With PBEsol on r2SCAN geometries, we obtain for a substitutional lanthanum impurity at the zirconium site in ZrSi2 [Cmcm] (remark: not checked against measurements) a solution energy (against bulk La and bulk Zr) of 1.90 eV.